crystal & space group & method & result \\
\hline
Fe$_{4}$GaV & #65 & DFT (r2SCAN) & Ga 4p PDOS per atom integrated over occupied states 2.9; mean energy of the filled gallium 4p states measured from the Fermi level -3.71 eV \\
C$_{13}$H$_{13}$N$_{5}$O$_{6}$ & #2 & r²SCAN+rVV10 & N 2p PDOS per atom integrated over occupied states 2.9; occupied N 2p band center relative to the valence band maximum -6.59 eV \\
ScSn$_{2}$Y & #26 & DFT (r2SCAN) & Sn 5p PDOS per atom integrated over occupied states 3.0; mean energy of the filled tin 5p states measured from the Fermi level -2.65 eV \\
BiTi$_{4}$Zn & #65 & DFT (r2SCAN) & Bi 6p PDOS per atom integrated over occupied states 3.8; mean energy of the filled bismuth 6p states measured from the Fermi level -3.96 eV \\
Al$_{2}$C$_{2}$Th$_{3}$ & #139 & DFT (r2SCAN) & Th 6d PDOS per atom integrated over occupied states 2.6; mean energy of the filled thorium 6d states measured from the Fermi level -2.38 eV; Th 5f PDOS per atom integrated over occupied states 0.5; mean energy of the filled thorium 5f states measured from the Fermi level -1.47 eV; Al 3p PDOS per atom integrated over occupied states 1.8; mean energy of the filled aluminum 3p states measured from the Fermi level -2.15 eV \\
In$_{2}$Pd$_{8}$Ti & #12 & DFT (r2SCAN) & In 5p PDOS per atom integrated over occupied states 2.0; mean energy of the filled indium 5p states measured from the Fermi level -3.69 eV \\
B$_{2}$Fe$_{5}$Nb$_{2}$V & #127 & DFT (r2SCAN) & Nb 4d PDOS per atom integrated over occupied states 4.2; mean energy of the filled niobium 4d states measured from the Fermi level -2.98 eV; V 3d PDOS per atom integrated over occupied states 3.9; mean energy of the filled vanadium 3d states measured from the Fermi level -2.38 eV; Fe 3d PDOS per atom integrated over occupied states 6.8; mean energy of the filled iron 3d states measured from the Fermi level -2.31 eV \\
Pt$_{9}$Sn$_{2}$Ta & #123 & DFT (r2SCAN) & Ta 5d PDOS per atom integrated over occupied states 3.7; mean energy of the filled tantalum 5d states measured from the Fermi level -4.75 eV; Pt 5d PDOS per atom integrated over occupied states 9.0; mean energy of the filled platinum 5d states measured from the Fermi level -4.08 eV; Sn 5s PDOS per atom integrated over occupied states 1.4; mean energy of the filled tin 5s states measured from the Fermi level -8.80 eV \\
LaPd$_{2}$Sn & #62 & DFT (r2SCAN) & La 5d PDOS per atom integrated over occupied states 2.0; mean energy of the filled lanthanum 5d states measured from the Fermi level -2.53 eV; La 4f PDOS per atom integrated over occupied states 0.2; mean energy of the filled lanthanum 4f states measured from the Fermi level -2.15 eV; Pd 4d PDOS per atom integrated over occupied states 9.3; mean energy of the filled palladium 4d states measured from the Fermi level -3.23 eV \\
CeS$_{4}$Tl$_{2}$U & #10 & r²SCAN+rVV10 & U 6d PDOS per atom integrated over occupied states 2.0; U 5f PDOS per atom integrated over occupied states 3.1; occupied U 5f band center relative to the valence band maximum -0.32 eV; S 3p PDOS per atom integrated over occupied states 4.6; occupied S 3p band center relative to the valence band maximum -3.58 eV \\
MgTi5In2 & Amm2 & DFT (r2SCAN) & Ti 3d PDOS per atom integrated over occupied states 2.9; mean energy of the filled titanium 3d states measured from the Fermi level -1.36 eV; In 5s PDOS per atom integrated over occupied states 1.3; mean energy of the filled indium 5s states measured from the Fermi level -6.18 eV; In 5p PDOS per atom integrated over occupied states 3.0; mean energy of the filled indium 5p states measured from the Fermi level -2.35 eV \\
Y2RhIr4B4 & Fmmm & DFT (r2SCAN) & B 2p PDOS per atom integrated over occupied states 2.5; mean energy of the filled boron 2p states measured from the Fermi level -4.94 eV \\
O$_{3}$Rb$_{3}$SV & #11 & DFT (r2SCAN) & Rb 4p PDOS per atom integrated over occupied states 6.0; occupied Rb 4p band center relative to the valence band maximum -9.69 eV; V 3d PDOS per atom integrated over occupied states 3.1; occupied V 3d band center relative to the valence band maximum -2.92 eV; O 2p PDOS per atom integrated over occupied states 4.9; occupied O 2p band center relative to the valence band maximum -2.14 eV \\
F$_{6}$K$_{3}$Lu & #12 & DFT (r2SCAN) & F 2p PDOS per atom integrated over occupied states 5.7; occupied F 2p band center relative to the valence band maximum -1.91 eV \\
Co$_{3}$Rh$_{2}$ & #12 & DFT (r2SCAN) & Co 3d PDOS per atom integrated over occupied states 7.6; mean energy of the filled cobalt 3d states measured from the Fermi level -2.94 eV; Rh 4d PDOS per atom integrated over occupied states 8.4; mean energy of the filled rhodium 4d states measured from the Fermi level -3.10 eV \\
FIRb$_{2}$ & #129 & r²SCAN+rVV10 & Rb 4p PDOS per atom integrated over occupied states 6.0; occupied Rb 4p band center relative to the valence band maximum -8.72 eV; I 5p PDOS per atom integrated over occupied states 5.7; occupied I 5p band center relative to the valence band maximum -0.29 eV; F 2p PDOS per atom integrated over occupied states 5.9; occupied F 2p band center relative to the valence band maximum -1.24 eV \\